Computed values

Formula & Space group & System & Method & Remark & Result & experiment \\
\hline
MoSeTe & - & sheet, two layers, parallel, Te over Mo & DFT-LDA & doubtful & valence band maximum below the vacuum level 5.71 eV & - \\
HfFeNi & P-4m2 & 2 + 2 superlattice & GGA-PBE & - & V/N 13.9 Å^3/atom & - \\
CaAl2Si2-type BaCd$_{2}$As$_{2}$ & - & - & MACE-MPA-0 (machine-learned potential) & - & formation energy per atom -0.64 eV atom⁻¹ & - \\
CsCl-type TaMo & - & superlattice period 1 + 1 & GGA-PBEsol & - & mass density 14.07 g cm⁻³; mean distance to the closest neighbouring atom 2.769 Å; lattice constant a 3.197 Å; mean separation ⟨d⟩ between molybdenum and its 8 closest neighbors 2.769 Å; mean separation ⟨d⟩ between tantalum and its 8 closest neighbors 2.769 Å & - \\
TiPtSi$_{2}$ & Pmn2$_{1}$ & - & PET-OMAD-S (machine-learned potential) & - & V/N 15.1 Å^3/atom & - \\
WS2 & - & sheet, two layers, parallel, S over S & rev-vdW-DF2 & - & valence band maximum below the vacuum level 5.64 eV & - \\
MoTe$_{2}$ & - & two-dimensional (2D) nanosheet, 2L, parallel, top-layer Te over bottom-layer Mo & GGA-PBEsol & - & computed E$_{gap}$ 1.00 eV & - \\
NbMoNi6 & Pmm2 & 1 + 1 superlattice & PW91 & - & formation energy per atom -0.22 eV atom⁻¹ & - \\
AgYF4 & R-3m & - & PW91 & - & computed E$_{gap}$ 2.33 eV & - \\
TaInSeS & Pmc21 & 2 + 2 superlattice & GGA-PBEsol & - & mass density 7.780 g cm⁻³; mean distance to the closest neighbouring atom 2.590 Å; lattice constant a 9.013 Å; lattice parameter b 6.675 Å; c 5.773 Å; mean separation ⟨d⟩ between sulfur and its 3 closest neighbors 2.454 Å & - \\
Li$_{2}$Cu$_{2}$TiS$_{4}$ & Cm & superlattice period 2 + 2 & PBE+rVV10L & doubtful & hole effective mass m$_{h}$* harmonically averaged over directions 1.779 m_e & - \\
Al2VSbO8 & P3m1 & 2 + 2 superlattice & optB88-vdW & - & formation energy per atom -2.23 eV atom⁻¹ & - \\
Sn$_{4}$S$_{4}$SeTe$_{3}$ & Cm & - & r²SCAN & - & computed E$_{gap}$ 0.00 eV & - \\
Nb6AlGa & P-4m2 & 2 + 2 superlattice & PET-MAD-S 1.6 (machine-learned potential) & - & V/N 17.4 Å^3/atom & - \\
TiSe$_{2}$ & - & two-dimensional (2D) nanosheet, 2L, θ = 0°, Se aligned over a deeper Se atom & PBE+D3(BJ) & - & DOS within ~0.2 eV of E$_{F}$ 0.288 states/eV per atom; binding energy per unit area between the two layers 0.541 J/m² & - \\
B2 LiMg & Pm-3m & - & r²SCAN & - & computed E$_{gap}$ 0.00 eV & - \\
zinc-blende GaAs & F$\bar{4}$3m & - & B3LYP & - & computed E$_{gap}$ 1.51 eV & band gap = 1.43 eV (zincblende) \\
C & - & sheet, two layers, parallel, C over a hollow & DFT-LDA & - & binding energy per unit area between the two layers 0.146 J/m² & - \\
WTe2 & - & sheet & HSE & doubtful: the step to a band edge, which was taken from another method's bands, may not hold here & electron affinity 3.40 eV & - \\
Zn$_{2}$SeTe & P3m1 & - & PET-OMat-S (machine-learned potential) & - & G$_{VRH}$ 22.56 GPa; Hill-averaged Young's modulus 58.28 GPa; single-crystal elastic constant C11 79.10 GPa; single-crystal elastic constant C12 35.64 GPa; single-crystal elastic constant C13 23.86 GPa; single-crystal elastic constant C33 94.58 GPa & - \\
WSiC$_{2}$ & P6$_{3}$mc & - & PET-OMat-S (machine-learned potential) & - & formation energy per atom 0.28 eV atom⁻¹ & - \\
MgZnSnSiO$_{6}$ & R3 & superlattice period 1 + 1 & rigid-ion Morse (force field) & - & G$_{VRH}$ 95.48 GPa; Hill-averaged Young's modulus 249.2 GPa; single-crystal elastic constant C11 364.3 GPa; single-crystal elastic constant C12 143.4 GPa; single-crystal elastic constant C13 134.4 GPa; single-crystal elastic constant C33 361.1 GPa & - \\
CsRbCa2Y2Te6 & C2/m & 2 + 2 superlattice & GGA-PBE & - & conduction-band effective mass 0.84 m_e & - \\
MgCdZn2S3Te & Pmm2 & 1 + 1 superlattice & PET-MAD-S 1.6+D3(BJ) (machine-learned potential) & - & B$_{0}$ 61 GPa & - \\